formula & space group & system & method & result & experimental value \\
\hline
PtSb$_2$ & P-3m1 & - & DFT-PBE & ρ$_{calc}$ 9.916 g/cm³; mean nearest-neighbour (NN) spacing 2.704 Å; mean distance between the antimony site and the 3 closest atoms 2.704 Å & PtSb2 (Pa-3): density 10.964 g/cm³ (300 K) \\
Ba$_2$N$_2$Zn & I4/mmm & - & PBEsol+D3 & average electron effective mass 0.85 m0 & - \\
AsGa$_3$NP & P3m1 & - & DFT (LDA) & average volume per atom 17.7 A^3/atom & - \\
AuLaO$_2$ & R-3m & at 10 GPa & PBE0 & computed band-gap energy 4.35 eV & - \\
15R-CSi & - & - & DFT-PBE & average electron effective mass 0.35 m0 & electron mass 1 m_e (15R) \\
zinc blende GeSi & F-43m & - & PBE0@PBE & computed E$_g$ (direct) 3.177 eV & - \\
MgZn5S3Se3 & Pm & - & DFT-PBEsol & directionally averaged hole effective mass (harmonic mean) 0.351 m0 & - \\
Ag$_2$AuSn & Pmm2 & on the lattice of Ag2CuSn & DFT-PBE & computed band-gap energy 0.00 eV & - \\